First-principles data

diamond-cubic germanium, (P_Ge–S_Ge) defect complex, at the measured lattice, charge +1, C3v symmetry, local vibrational mode: the highest of 2, 2-fold degenerate by DFT-PBEsol → harmonic vibrational frequency (64-site supercell, single k-point) 338 cm^-1
α-cristobalite SiO2(101) with a single-silanol density of 4.9 nm⁻², band of the bend of OH bonded to Hf and Si (one mode per cell) at the reacting site after the step O-HfCl3* + H → O-HfCl2* + HCl (earlier: HfCl4 binds at O-H and loses Cl as HCl), 1.6 nm² supercell by r2SCAN+rVV10 (remark: such values missed their lab check in r2SCAN+rVV10; the product may have lower forms) → ν̃_harm 1103 cm^-1